| Compound | Space group | Theory | Remark | CBM effective mass [m_e] |
|---|---|---|---|---|
| Mg4CdO5 | Immm | LDA | - | 0.34 |
| Sc2AlN3 | C2/m | LDA | doubtful: the gap is so narrow that the bands may be inverted | 0.27 |
| Na4TiSnO6 | C2 | r2SCAN+D3(BJ) | - | 1.14 |
| GaAl5Sb4As2 | Pm | r²SCAN | - | 0.25 |